{"compound": "Si: silicon with 3 Si added, structure 382a64", "method": "PBEsol", "relative energy (starting structure = 0) [eV]": 0.63}
{"compound": "HfO2: the (−111) surface of monoclinic HfO2 with 2 F and 1 H added, structure 782706", "method": "r2SCAN", "relative energy (starting structure = 0) [eV]": -0.55}